Calculated properties

## Zn2SnO4 (P4122) with Zr at 3.1×10²¹ cm⁻³ on 12.5% of Zn sites, neutral impurity under periodic boundary conditions, site surrounded by 4 O, site-symmetry group 1, cell held at the undoped r2SCAN lattice, without spin-orbit coupling
HSE06 on r²SCAN geometries results
remark: not checked against measurements; the host is distorted throughout the cell; another form is close in energy, and other methods may prefer it
shift on doping of the fourth-lowest level into which the valence band edge splits: 0.070 eV
spectral weight of the fourth-lowest level into which the valence band edge splits: 17 %